Crystal & Symmetry & Case & Theory & Calculated band gap [eV] \\
\hline
FeCo4ZnGa2 & P4/mmm & - & DFT-LDA & 0.0 \\
GeSb2Se4 & - & free-standing 2D crystal, double layer, interlayer rotation 180°, Se at the Ge top site & HSE06 hybrid DFT & 0.0 \\